Calculated properties

| Compound | Case | Method | Remark | Result |
|---|---|---|---|---|
| clean TiN(100) | reaction MoCl5 → MoCl4* + Cl* at a full inhibitor layer of butanoic acid (bound by nPrCOOH → C4H7O2* + ½ H2; 5.6 per nm²), 1.78 nm² surface unit cell, gas-phase pressure of 10 Pa | transition-state theory on r2SCAN+rVV10 | not checked against measurements; a product has no bond to the surface, and might desorb; an unconfirmed saddle; each molecule is taken to wait as the bound ion; with estimated vibrations | log10 of the reverse rate constant in s⁻¹ (400 °C) 9.8 |
| amorphous SiO2 with 4.1 OH per nm² | (cyclopentadienyl)tris(dimethylamido)hafnium adsorbed on a full inhibitor layer of CF3COOH (bound by CF3COOH + OH* → C2O2F3* + H2O; 3.4 per nm²), less one molecule per cell,, 1.45 nm² cell | HSE06-D3(BJ)//r2SCAN+rVV10 | not checked against measurements; one patch of a glass that a learned potential made; the slab has a lower form | molecular adsorption energy (negative if bound) -0.77 eV |
| a-HfO₂ slab with 6.7 surface OH per nm² | reaction Hf(NMe2)4 → HfC8H24N4(H)* (in which the surface's O-H bond parts, with what it took from the surface in brackets; Hf(NMe2)4 = tetrakis(dimethylamido)hafnium) at a full inhibitor layer of butanoic acid (bound by nPrCOOH + OH* → C4H7O2* + H2O; 5.0 per nm²), less one molecule per cell,, 1.19 nm² surface unit cell, gas-phase pressure of 10 Pa | transition-state theory on rev-vdW-DF2//r2SCAN+rVV10 | not checked against measurements; a product has no bond to the surface, and might desorb; one patch of a glass that a learned potential made; the product can fall back, so it assumes a further step that takes 1 s; with estimated vibrations | log10 of the net rate per site in s⁻¹, ignoring competing reactions (150 °C) -23.8; log10 of the net rate per site in s⁻¹, ignoring competing reactions (250 °C) -23.2; log10 of the net rate per site in s⁻¹, ignoring competing reactions (350 °C) -22.8 |
| Ru (0001), bare | reaction Ru(tmm)(CO)3 → Ru(tmm)(CO)2* + CO* (Ru(tmm)(CO)3 = tricarbonyl(trimethylenemethane)ruthenium) at a full inhibitor layer of butylsilane (bound by SiH3(nBu) → SiC4H10* + H2; 6.3 per nm²), 1.57 nm² surface unit cell, gas-phase pressure of 10 Pa | transition-state theory on rev-vdW-DF2//r2SCAN+rVV10 | not checked against measurements; from a constrained structure, not a true saddle; other bonds change too; the final products' energy is unknown; the inhibitors move aside, over an unknown barrier; the reference layer relaxed to a lower form; with estimated vibrations | log10 of the net rate per site in s⁻¹, ignoring competing reactions (150 °C) -82.0; log10 of the net rate per site in s⁻¹, ignoring competing reactions (250 °C) -66.6; log10 of the net rate per site in s⁻¹, ignoring competing reactions (350 °C) -56.1 |
| bare W(110) | reaction [C6H5N]H* + Hf(NMe2)4 → [C6H5N]Hf(NMe2)3* + HNMe2 (Hf(NMe2)4 = tetrakis(dimethylamido)hafnium) at a full inhibitor layer of aniline (bound by aniline → C6H6N* + ½ H2; 2.7 per nm²), less one molecule per cell,, 1.48 nm² cell, gas at 10 Pa | transition-state theory on r2SCAN+rVV10 | not checked against measurements; with estimated vibrations | Arrhenius activation energy of the reaction from the adsorbed state (250 °C) 0.41 eV; log10 of the prefactor of the reaction from the adsorbed state in s⁻¹ (250 °C) 8.5; log10 of the rate constant of the reaction from the adsorbed state in s⁻¹ (250 °C) 4.6; log10 of the reverse rate constant in s⁻¹ (250 °C) 6.5; log10 of the reaction probability per collision (250 °C) -5.2 |
| Cu (111), bare | reaction Ru(EtCp)2 → C14H17Ru* + H* (by C-H scission; Ru(EtCp)2 = bis(ethylcyclopentadienyl)ruthenium) at a full inhibitor layer of 1,3-diisopropylimidazol-2-ylidene (bound by IiPr → IiPr*; 1.3 per nm²), 1.48 nm² surface unit cell, gas-phase pressure of 10 Pa | transition-state theory on r2SCAN+rVV10 | not checked against measurements; assumes that the H is carried off; with estimated vibrations | log10 of the net rate per site in s⁻¹, ignoring competing reactions (150 °C) -15.1; log10 of the net rate per site in s⁻¹, ignoring competing reactions (250 °C) -12.3; log10 of the net rate per site in s⁻¹, ignoring competing reactions (350 °C) -10.4 |